DFT results

| crystal | space group | system | theory | remark | result |
|---|---|---|---|---|---|
| non-crystalline In–Ga–Zn oxide with [In]:[Ga]:[Zn] = 3:1:1 | - | In atom (bonded to 5 O; to 6 O without the defect; 2.23 Å from the defect) at an O vacancy (charge 0; the missing O was bonded to 3 In; nearest metals In at 1.7 Å, In at 1.8 Å, In at 2.2 Å, In at 3.2 Å and Ga at 3.6 Å) | LAK on r2SCAN geometries | such values missed their lab check, which had only other elements; a learned potential made the glass | quadrupole coupling constant C_Q of ¹¹⁵In -325 MHz |
| 3C-SiC | F-43m | Sb on Si's site, charge +1, no free-carrier scattering | r2SCAN + T-matrix and Boltzmann transport | this method missed its lab check on dopants that give free carriers; the defect's scattering is probably a little low; may not be converged in the phonon mesh | phonon thermal conductivity at 300 K and a defect density of 1 × 10¹⁷ cm⁻³ 501 W/mK; kL (300 K, defect conc. 1e18 cm⁻³) 473 W/mK; lattice thermal conductivity at 300 K for a defect concentration of 1 × 10¹⁹ cm⁻³ 378 W/mK; κ_latt(300 K) at a defect concentration of 1×10²⁰ cm⁻³ 208 W/mK |
| exit-channel complex of the gas-phase MoOCl4 + AlH(CH3)2 → MoH(O)Cl3 + Al(CH3)2Cl ligand exchange | - | singlet | ωB97X-D3(BJ) | - | ΔS(298 K, 1 bar) relative to separated reactants -166.5 J/(mol K); d(Cl–Al) of the additional bond between the reactants 2.34 Å; bond order (Mayer) of the additional Cl···Al bonding interaction between the reactants 0.51; overall charge on the first reactant's atoms by Hirshfeld (stockholder) partitioning 0.01 e |
| NH2/NH-terminated amorphous Si3N4 (4.3 NH2/nm², 4.3 NH/nm²) | - | bis(cyclopentadienyl)dihydridomolybdenum adsorbed on a full inhibitor layer of acetylacetone (enol) (bound by Hacac + NH2* → C5H7O2* + NH3; 3.4 per nm²), 1.16 nm² cell, gas at 10 Pa | transition-state theory on r2SCAN+rVV10 | not checked against measurements; one patch of a glass that a learned potential made; the slab has a lower form; with estimated vibrations | log10 of the equilibrium site occupancy (fraction of sites) by the intact molecule at 250 °C, neglecting reactions -7.4 |
| adsorbed OH on the Al/Co-terminated (110) surface of CoAl | - | 0.91 nm² cell | rev-vdW-DF2 | not checked against measurements; the surface itself rearranges; at best metastable in rev-vdW-DF2 | E_f per adsorbate at 15.4 nm⁻² (average, referenced to H2O(g) and H2(g)) -0.79 eV |
| the gas-phase reaction C6H5NH2 + Si(NH2)4 → NH3 + Si(NH2)3(NHC6H5) | - | second reactant: a molecular model of an amino group; surface modeled: silicon nitride | PW6B95-D3(BJ)//ωB97X-D3(BJ) | not checked against measurements | H(products) − H(reactants) at 298 K -4.2 kJ/mol |
| Ni substituting for one W atom at a depth of 4.4 Å in W(110) | - | - | r2SCAN+rVV10 on rescaled rev-vdW-DF2 geometries | the same calculation in rev-vdW-DF2 missed its lab check on pure metals | Ni-for-W replacement energy (reference states: ferromagnetic solid for Ni, elemental solid for W) 1.28 eV |
| F⁻ production by DEA to gas-phase TeF6 with TeF5 as the neutral fragment | - | - | B2GP-PLYP-D3(BJ)//ωB97X-D3(BJ) | not checked against measurements | thermodynamic energy threshold E_thr at 0 K 0.86 eV |